Calculated properties

| formula | case | functional | remark | result |
|---|---|---|---|---|
| low-cristobalite SiO2 (101) facet terminated by single silanols at 4.9/nm² | C atom (in C4H11O2Si; bonded to 3 H and C; one of 2 alike) of the adsorbed product of the step O-Si(OEt)3* → O-SiH(OEt)2* + MeCH=O (earlier: Si(OEt)4 binds at O-H and loses OEt as EtOH), surface concentration Γ = 0.61 nm⁻² | r2SCAN ΔSCF on r2SCAN+rVV10 geometries | not checked against measurements; the product may have lower forms | C 1s BE shift relative to C bonded to 3 H and C in isolated gas-phase Si(OEt)4 0.14 eV; initial-state part of the C 1s shift (relative to C bonded to 3 H and C in gaseous Si(OEt)4) 0.68 eV; final-state (screening) part of the C 1s shift (relative to C bonded to 3 H and C in gaseous Si(OEt)4) -0.54 eV |
| fluorinated monoclinic HfO2(-111) surface (18.3 F/nm²) | C atom (bonded to 3 H and N; C-N 1.45 Å; one of 9 alike) of intact adsorbed Ta(NMe2)5, surface concentration Γ = 0.76 nm⁻² | PBEsol ΔSCF on r2SCAN+rVV10 geometries | not checked against measurements; the surface is metastable, as it has a lower form; a bond of the surface opens | C 1s XPS binding-energy shift relative to C bonded to 3 H and N in gas-phase pentakis(dimethylamino)tantalum 2.81 eV |